Calculated properties

crystal, symmetry, system, functional, remark, result, lab value
NiIn4C2, P-3, -, r2SCAN, -, mean atomic volume 19.4 Å^3/atom, -
intermetallic CdIn2SnBi4(101) surface, I-42m, -, r2SCAN+rVV10, -, surface formation energy 0.49 J/m^2, -
Ta3CN(0001) surface, P3m1, -, r2SCAN, -, surface formation energy 2.26 J/m^2, -
hafnium germanide (Hf6Ge), Cm, spin polarization neglected, r2SCAN, -, mean atomic volume 21.2 Å^3/atom, -
Tl2Se2O7, P1, -, r2SCAN, -, K0 18 GPa, -
titanium nickel nitride (Ti5NiN), Cmc21, -, r2SCAN, the magnetic order is undecided, net magnetic moment μ 0.08 μB per atom, -
Ti4Co6Rh2In3Ge, R-3m, -, r2SCAN, the magnetic order is undecided, site magnetic moment (max.) 1.49 μ_B; spontaneous magnetization 0.00 T; absolute spin polarisation at the Fermi level 0.00 %; energy advantage of parallel spin alignment over the best alternative arrangement -19 meV per magnetic atom, -
gallium ferrite, P63/mmc, -, r2SCAN+U, -, density 5.49 g/cm3; E_compound − E_competing phases 123 meV/atom, "FeGaO3 (Pna21): density = 5330 kg/m³, or 5.33 g/cm³"
magnesium niobium nitride (MgNb2N4), P-3m1, -, r2SCAN, -, density 5.06 g/cm3; E_compound − E_competing phases 149 meV/atom; cohesive energy (E_coh) 5.86 eV per atom, -
strontium silver gallium selenide (SrAg3GaSe4), Fdd2, -, r2SCAN+rVV10, -, density 6.32 g/cm3; E_compound − E_competing phases 37 meV/atom; cohesive energy (E_coh) 3.58 eV per atom, -
Li4Mn8Fe3GaO16, P-4m2, transition: Curie, HSE06 fit to orders, -, Curie-Weiss temperature from HSE06 energy mapping -1219 K, -
La3HfPt4PbBi3, P-43m, -, r2SCAN, -, density 11.52 g/cm3; E_compound − E_competing phases 76 meV/atom; cohesive energy (E_coh) 5.25 eV per atom; electronic DOS g(EF) 0.02 per eV per atom, -
copper zirconate, P21, -, r2SCAN, -, mean atomic volume 11.2 Å^3/atom, -
Ba6AuScHf2Ge2O18, I4/mmm, -, HSE06, -, theoretical energy band gap 2.67 eV, -
lanthanum nickel germanide (LaNiGe3), I4mm, -, r2SCAN, -, K0 99 GPa, -
Y6O8(O2), C2/m, -, r2SCAN, -, E_compound − E_competing phases 53 meV/atom; cohesive energy (E_coh) 6.90 eV per atom, -